formula & space group & case & method & result \\
\hline
In3Al2AsSb4 & Imm2 & on the lattice of In3Ga2AsSb4 & HSE06 & calculated direct gap E_g,dir 0.788 eV; median optical transition energy 3.860 eV \\
hexagonal SrNiO3 & P63/mmc & +1.6% biaxial strain in the (11-20) plane & HSE06 & calculated direct gap E_g,dir 3.289 eV; total energy per atom referenced to zero strain 4.639 meV per atom; ⟨σ_∥⟩ (tension positive) 3.821 GPa \\